First-principles data

## alpha-quartz SiO<sub>2</sub>, silicon–oxygen divacancy, spin state with total moment 0 μB for defect charge +2 and 1 μB for defect charge +1, metastable form of the defect at charge +2
r²SCAN results
remark: a lower electronic state was found; it has rearranged away from the named sites; one charge is never the lowest (negative U); an unsure charge correction; less sure for a partly filled level; one charge would lose its carrier to a band; such values missed their lab check
relaxation energy (charge +1, from the geometry of charge +2): 3.83 eV

## monoclinic HfO<sub>2</sub> [No. 14], substitutional vanadium impurity at the hafnium site, N↑ − N↓ equivalent to 1 μB at q = +2 and 0 μB at q = +1
HISS results
remark: the same atoms are lower as another defect; such values missed their lab check
relaxation energy (charge +2, from the geometry of charge +1): 1.30 eV
Huang Rhys factor (charge +2, from the geometry of charge +1): 39
effective phonon energy (charge +2, along the +2/+1 configuration coordinate): 28 meV
relaxation energy (charge +1, from the geometry of charge +2): 1.44 eV
Huang Rhys factor (charge +1, from the geometry of charge +2): 41
effective phonon energy (charge +1, along the +2/+1 configuration coordinate): 31 meV